Calculated properties

Calculations on Ca on Al's site next to Ga on Al's site in wurtzite AlN (P63mc) (charge +1, spin 1, about C1 symmetry, nucleus: Ga with 4 N at 1.92 to 1.95 Å, part of the defect, 1.95 Å from the atom with the most spin) with PBEsol on HSE06 geometries yield a ⁶⁹Ga quadrupole coupling constant of 15.7 MHz and an integrated spin magnetization in the atom's Voronoi volume of -0.002 electrons. Calculations on the reaction Ti(N(CH3)2)4* → Ti(CH3NCH2)(N(CH3)2)3* + H* on Si-terminated C54-TiSi2(111) precovered with 3.9 N(CH3)2 per nm² (1.82 nm² cell) with harmonic transition-state theory on RPBE//rev-vdW-DF2 (remark: the search may have missed a lower arrangement of the layer; may be too fast, as any rise to the separated fragments isn't counted; the reactant is unbound in this method, so this means little) yield a decadic logarithm of the forward rate coefficient in s⁻¹ at 200 °C of -5.0, a decadic logarithm of the forward rate coefficient in s⁻¹ at 300 °C of -2.0 and a decadic logarithm of the forward rate coefficient in s⁻¹ at 400 °C of 0.2. Calculations on gaseous MoF5(hmds) (name: (bis(trimethylsilyl)amido)pentafluoromolybdenum) with B2GP-PLYP-D3(BJ)//ωB97X-D3(BJ) (remark: not checked against measurements; the ion is at best metastable) yield an adiabatic ionization energy of 9.57 eV. Calculations on the reaction ZrCpCl* → Zr(Cp)* + Cl* on Al-terminated D023-ZrAl3(110) with rev-vdW-DF2 (remark: this method puts whole depositions too far uphill) yield a reaction energy for separately adsorbed reactants and products of -0.09 eV. With DFT (r2SCAN), we obtain for a Ge dangling bond (backed by two Ge and one O) near the interface of HfO2 on Ge(001) (0.4 Å into the Ge from interface 2, the lower (001) face of Ge against HfO2, total charge 0, reaction: among the atoms of Ge-H + HF, a step that breaks Ge-H, O-Hf, Hf-O, O-H and Hf-F and forms Ge-F, Hf-O and H-H) (remark: one path at one site in one model; an end point may not be fully relaxed; may include a change elsewhere in the stack; the path dips below its start; not checked against measurements) an initial-state energy relative to the isolated neutral passivated site and gas-phase HF of -1.16 eV. With DFT (r2SCAN), we obtain for the (P_{Si} + H_{i}) complex in α-quartz silica (total magnetic moment 1 μB for q = +1 and 0 μB for q = 0, metastable configuration at q = 0) (remark: it has rearranged away from the named sites; one charge is never the lowest (negative U); such values missed their lab check) a reorganization energy in charge state +1, from the optimized geometry of charge state 0 of 1.66 eV and a reorganization energy in charge state 0, from the optimized geometry of charge state +1 of 2.00 eV. Calculations on a surface Hf atom (bonded to 5 O and N, and to N of the adsorbate; 1.2 Å below the adsorbate-free surface's top heavy atom) beside intact adsorbed N2H4 on aminated (001) surface of monoclinic HfO2 with 3.8 bridging NH2 and 3.8 bridging OH groups per nm² (at a coverage of 0.95/nm²) with HSE06 ΔSCF on r2SCAN+rVV10 geometries (remark: its lab check passed, but had no case like this; the surface is metastable, as it has a lower form; its calibration, in a metal, may not carry over; less sure for a transition metal in a compound) yield a binding energy E_b of the hafnium 4f7/2 level with respect to the vacuum level of the surface without adsorbates (calibrated to one measured line) of 20.57 eV. With HSE06-D3(BJ)//r2SCAN+rVV10, we obtain for the reaction GeH3SiH3(g) + H* → GeH3* + SiH4(g) (exchange with a surface group; the molecule's Ge atom gives one of its own H atoms to the leaving group, and takes the surface's) at a surface Ge atom on (110) face of germanium capped with hydrogen atoms (periodic surface cell, 1.36 nm²) (remark: not checked against measurements) an E_a from the adsorbed state of 1.50 eV, a ΔE‡ measured from the infinitely separated reactants of 1.14 eV, a reverse activation barrier measured from the adsorbed final state of 1.82 eV and an overall reaction barrier, maximum energy rise from any state to a subsequent state, including product desorption of 1.50 eV.